formula	symmetry	case	method	remark	result
Zr3Ti2NbSn2Pb	Amm2	-	LDA	-	density of states within about 0.4 eV of the Fermi level 0.770 states/eV per atom
Ba2Ga3Sn5	C222	point defect Pb_Sn (site 1 of 4), 1/15 substitution	optB88-vdW	-	density of states within about 0.4 eV of the Fermi level 0.429 states/eV per atom
cubic perovskite BaNbO3	Pm-3m	Mo substituting for Nb, 1 in 8	r²SCAN	-	density of states within about 0.4 eV of the Fermi level 0.223 states/eV per atom
Sc2CuAg3Al6	P-6m2	-	OFR2	-	density of states within about 0.4 eV of the Fermi level 0.312 states/eV per atom
Ti4AlSnC2	P-6m2	neutral point defect Ti_Sn, supercell of 32 atoms	HSE	-	density of states within about 0.4 eV of the Fermi level 0.385 states/eV per atom
SrMg2Pd	Cmcm	Ba substituting for Sr, 1 in 8	r²SCAN	-	density of states within about 0.4 eV of the Fermi level 0.532 states/eV per atom
NbPt2SeS2Te3	Cm	-	rev-vdW-DF2	-	density of states within about 0.4 eV of the Fermi level 0.534 states/eV per atom; energy of mixing from NbPt2Se3Te3 and NbPt2S3Te3 in the Cm structure -8.011 meV/atom
Ti4Al3	Cmmm	Si substituting for Al, 1 in 12	HSE	-	density of states within about 0.4 eV of the Fermi level 0.433 states/eV per atom
A15 Mo3Al	Pm-3n	-	r2SCAN+rVV10	-	density of states within about 0.4 eV of the Fermi level 0.430 states/eV per atom
Ti2Ir3Rh3	P-6m2	vanadium on the Ti site (site 2 of 2), 1/6 substitution	r2SCAN+rVV10	-	density of states within about 0.4 eV of the Fermi level 0.743 states/eV per atom
MgAg5Bi2Se8	P-42m	middle dopant pair	HSE	-	density of states within about 0.4 eV of the Fermi level 0.316 states/eV per atom
NbFeCo4	F-43m	neutral point defect Co_Fe, supercell of 24 atoms	GGA-PBEsol	-	density of states within about 0.4 eV of the Fermi level 1.300 states/eV per atom; spin polarisation near the Fermi level -54.92 %; net spin moment of the cell 24.19 μB; largest spin moment on one atom 2.627 μB
IrPt3Ge4	Pm	neutral point defect Ir_Pt (site 2 of 3), supercell of 32 atoms	r2SCAN+SOC	-	density of states within about 0.4 eV of the Fermi level 0.254 states/eV per atom
Sn5Ge7	P3	As substituting for Ge (next to 4 Sn), 1 in 21	vdW-DF2	-	density of states within about 0.4 eV of the Fermi level 0.203 states/eV per atom
molybdenum mononitride (MoN)	P3m1	point defect Pb_Mo, 1/18 substitution	r2SCAN+SOC	-	density of states within about 0.4 eV of the Fermi level 0.518 states/eV per atom
MgY3Ag4	P4/mmm	neutral point defect Vac_Ag, supercell of 32 atoms	HSE12	-	density of states within about 0.4 eV of the Fermi level 0.561 states/eV per atom
B11 TiAu	-	point defect Sn_Ti, 1/16 substitution	HSE	-	density of states within about 0.4 eV of the Fermi level 0.385 states/eV per atom
NbRhP	Pnma	neutral Nb vacancy, 24-atom cell	GGA-PBEsol	-	density of states within about 0.4 eV of the Fermi level 0.515 states/eV per atom
Sn2Si4C3Ge3	Pm	neutral point defect Si_Sn (next to 1 C), supercell of 24 atoms	AM05	-	density of states within about 0.4 eV of the Fermi level 0.230 states/eV per atom
SrPtPd2As	C2/m	Ba substituting for Sr, 1 in 6	HSEsol	-	density of states within about 0.4 eV of the Fermi level 0.349 states/eV per atom
AgCuNiSn	P21/m	neutral point defect Vac_Cu, supercell of 32 atoms	optPBE-vdW	-	density of states within about 0.4 eV of the Fermi level 0.401 states/eV per atom
Y2CoNiB2N2	P-4m2	point defect Cd_Co, 1/4 substitution	GGA-PBEsol	-	density of states within about 0.4 eV of the Fermi level 0.365 states/eV per atom
BaPdP	P-6m2	neutral Ba vacancy, 24-atom cell	HSE	doubtful	density of states within about 0.4 eV of the Fermi level 0.542 states/eV per atom
ScIn	P4/mmm	neutral point defect Vac_In, supercell of 32 atoms	r²SCAN	-	density of states within about 0.4 eV of the Fermi level 0.858 states/eV per atom